With r²SCAN, we obtain for monoclinic FeCo11Ni3Cu3 in Cm, #8 (close pair) a shortest distance between the two Fe atoms of 2.633 Å.

Calculations on V_N⁰ (site 4 of 4) in monoclinic Ti4Nb3N7 in C2/m, #12 (42-atom cell) with r²SCAN yield a mean outward shift of the defect site's first shell of neighbours of 0.052 Å and a largest shift of a host atom of 0.129 Å.

Calculations on the (100) facet of orthorhombic WVO4 in Pmn2_1, #31 (7.0 Å film) with r2SCAN+rVV10 yield a magnetic moment of 0.4 μB per atom.

Calculations on the (010) surface of InAlS2 in Ima2 (13.5 Å film) with HISS yield a calculated band gap of 1.8 eV.

With HSE, we obtain for CdGeP2 chalcopyrite a calculated widest gap near the Fermi level of 1.720 eV and a calculated gap between filled and empty levels of 1.720 eV. Experiment gives CdGeP2 (I-42d) a band gap of 1.72 eV (chalcopyrite).

With HSE, we obtain for the (111) facet of cubic Rb2ZrBr6 in Fm-3m, #225 (18.4 Å film) a surface energy of 0.0 J/m².

Calculations on Sn_Rh⁰ in tetragonal BaRhIrSn2 in P4/nmm, #129 (30-atom cell, from the pure elements) with HSE (remark: doubtful: it includes the strain energy of another functional's geometry) yield a formation energy of 1.4 eV.

With MACE-MPA-0 (machine-learned potential), we obtain for tetragonal Fe4CoPt2Ni in P4mm, #99 a bulk modulus of 195 GPa.